[r2SCAN on HSE06 geometries] wurtzite ZnO in P63mc, vacancy of Zn, charge +1, spin 3/2, about C3v symmetry, nucleus: O with 3 Zn at 2.00 to 2.01 Å, with the most spin, mean of 3 alike (remark: in a test radical the isotropic part was over 25% off the all-electron value): a_iso(¹⁷O) = -23.3 MHz, uniaxial hyperfine constant b of the oxygen-17 nucleus (A∥ = a + 2b) = -27.6 MHz
[r2SCAN on HSE06 geometries] α-aluminum oxide, substitutional P impurity at the Al site (P_Al), charge +1, spin 1/2, about C3 symmetry, nucleus: O with 1 P at 1.64 Å and 3 Al at 1.94 to 2.16 Å, 1.64 Å from the atom with the most spin, mean of 3 alike (remark: this charge is never the stable one; in a test radical the isotropic part was over 25% off the all-electron value): a_iso(¹⁷O) = -54.0 MHz, uniaxial hyperfine constant b of the oxygen-17 nucleus (A∥ = a + 2b) = -9.41 MHz
[HSE06 hybrid DFT] monoclinic hafnia in P2_1/c, No. 14, substitutional Ru impurity at the Hf site (Ru_Hf), charge +1, spin 3/2, about C1 symmetry, nucleus: O with 3 Hf at 2.06 to 2.12 Å, 2.76 Å from the atom with the most spin: a_iso(¹⁷O) = -2.94 MHz, uniaxial hyperfine constant b of the oxygen-17 nucleus (A∥ = a + 2b) = -1.91 MHz, ¹⁷O CQ = 1.80 MHz, electric field gradient asymmetry parameter = 0.33, Voronoi atomic spin population ρ = 0.030 electrons, l = 0 projected spin population in the atom's PAW sphere = 0.001 electrons
[DD-PBE0 on HSE06 geometries] rutile TiO2 in P42/mnm, Fe on Ti's site, charge +2, spin 2, about Cs symmetry, nucleus: O with 3 Ti at 1.91 to 2.01 Å, 4.09 Å from the atom with the most spin, mean of 2 alike: a_iso(¹⁷O) = -0.89 MHz, uniaxial hyperfine constant b of the oxygen-17 nucleus (A∥ = a + 2b) = -1.15 MHz, Voronoi atomic spin population ρ = 0.024 electrons
[PBEsol on HSE06 geometries] monoclinic ZrO2 in P21/c, La on Zr's site, charge +2, spin 3/2, about C1 symmetry, nucleus: O with 3 Zr at 2.09 to 2.27 Å and 1 O at 2.31 Å, 5.33 Å from the atom with the most spin (remark: a lower, rearranged state exists): a_iso(¹⁷O) = -10.5 MHz, uniaxial hyperfine constant b of the oxygen-17 nucleus (A∥ = a + 2b) = -18.9 MHz, ¹⁷O CQ = -5.79 MHz, Voronoi atomic spin population ρ = 0.377 electrons
[HSE06 hybrid DFT] sinoite (disilicon dinitride oxide), substitutional Fe impurity at the Si site (Fe_Si), charge -1, spin 5/2, about C1 symmetry, nucleus: O with 1 Si at 1.58 Å and 1 Fe at 1.82 Å, 1.82 Å from the atom with the most spin: a_iso(¹⁷O) = -15.2 MHz, uniaxial hyperfine constant b of the oxygen-17 nucleus (A∥ = a + 2b) = -1.69 MHz, ¹⁷O CQ = -2.94 MHz, electric field gradient asymmetry parameter = 0.15, Voronoi atomic spin population ρ = 0.172 electrons, l = 0 projected spin population in the atom's PAW sphere = 0.009 electrons
[PBEsol on HSE06 geometries] alpha-quartz SiO2 in P3221, vanadium (V, which isn't a vacancy) on Si's site, charge -1, spin 1, about C2 symmetry, nucleus: O with 2 Si at 1.60 to 1.63 Å, 3.56 Å from the atom with the most spin, mean of 4 alike: a_iso(¹⁷O) = -0.61 MHz, uniaxial hyperfine constant b of the oxygen-17 nucleus (A∥ = a + 2b) = -0.23 MHz, ¹⁷O CQ = -5.15 MHz, Voronoi atomic spin population ρ = 0.001 electrons
[DD-PBE0 on HSE06 geometries] monoclinic HZO (HfZrO4) in Pc, No. 7, substitutional Mg impurity at the Hf site (Mg_Hf), polar orthorhombic phase, Hf and Zr in alternate (001) planes, charge -1, spin 1/2, about C1 symmetry, nucleus: O with 2 Hf at 2.03 to 2.21 Å and 1 Zr at 2.17 Å, 2.6 Å from the atom with the most spin: a_iso(¹⁷O) = -12.9 MHz, uniaxial hyperfine constant b of the oxygen-17 nucleus (A∥ = a + 2b) = -13.2 MHz, ¹⁷O CQ = 1.88 MHz, Voronoi atomic spin population ρ = 0.075 electrons
[DD-PBE0 on HSE06 geometries] monoclinic IGZO (InGaZnO4) in P2/m, No. 10, defect pair of a Zn-on-Ga antisite and a Ga-on-Zn antisite (Zn_Ga–Ga_Zn), Ga and Zn ordered in rows, charge +1, spin 1/2, about C1 symmetry, nucleus: O with 1 Ga at 1.95 Å and 2 Zn at 2.04 to 2.07 Å, with the most spin: a_iso(¹⁷O) = -50.4 MHz, uniaxial hyperfine constant b of the oxygen-17 nucleus (A∥ = a + 2b) = -116 MHz, ¹⁷O CQ = -11.8 MHz, Voronoi atomic spin population ρ = 0.752 electrons
[DD-PBE0 on HSE06 geometries] cubic yttria in Ia-3, No. 206, missing Y atom (V_Y), charge +2, spin 3/2, on the Y site with 6 O at a mean 2.28 Å, about C2 symmetry, nucleus: O with 3 Y at 2.17 to 2.23 Å, 3.13 Å from the atom with the most spin, mean of 2 alike (remark: the state is in doubt; the ground state is unsure): a_iso(¹⁷O) = -2.50 MHz, uniaxial hyperfine constant b of the oxygen-17 nucleus (A∥ = a + 2b) = -2.33 MHz, ¹⁷O CQ = 1.01 MHz, Voronoi atomic spin population ρ = 0.047 electrons
[DD-PBE0 on HSE06 geometries] c-indium(III) oxide, defect pair of a missing In atom and a substitutional Mg impurity at the In site (V_In–Mg_In), charge -1, spin 1/2, on the In site with 6 O at a mean 2.18 Å and the In site with 6 O at a mean 2.19 Å, about C1 symmetry, nucleus: O with 1 O at 1.31 Å and 1 In at 2.47 Å, with the most spin: a_iso(¹⁷O) = -47.3 MHz, uniaxial hyperfine constant b of the oxygen-17 nucleus (A∥ = a + 2b) = -90.0 MHz, Voronoi atomic spin population ρ = 0.516 electrons